DFT results

- OH-terminated amorphous InGaZnO4 (6.9 OH nm⁻²), surface Zn atom (bonded to 4 O; 0.8 Å below the adsorbate-free surface's top heavy atom) beside intact adsorbed MgCp2, surface coverage 0.86 nm⁻²: HSE06 ΔSCF on r2SCAN+rVV10 geometries (remark: its lab check passed, but had no case like this; one small patch, and a learned potential made the glass; the surface is metastable, as it has a lower form; partly dissociated, with a bond stretched by over 18%; a bond of the surface opens) E_B(Zn 2p3/2) − E_B(substrate Zn 2p3/2) 0.34 eV